First-principles data

GaMn2Ti (space group Fm-3m) by GGA-PBEsol (remark: doubtful) → formation energy from the elements -0.30 eV atom⁻¹